Calculated properties

Task: estimate the optB88-vdW//rev-vdW-DF2 result for CO2 adsorbed on Ru(0001) precovered with 5.9 O per nm² (1.02 nm² cell) (remark: the same calculation in rev-vdW-DF2 missed its lab check on clean surfaces; it binds differently on the clean surface).
Answer: adsorption energy difference from the bare surface (positive if weaker) 0.06 eV

Q: What does optB88-vdW//rev-vdW-DF2 give for COOH adsorbed on (110)-oriented molybdenum after prior adsorption of 2.3 C₅H₅ groups per nm² (1.75 nm² cell) (remark: the same calculation in rev-vdW-DF2 missed its lab check on clean surfaces; the clean surface's cell may differ in width)?
A: The adsorption energy difference from the bare surface (positive if weaker) is -0.14 eV.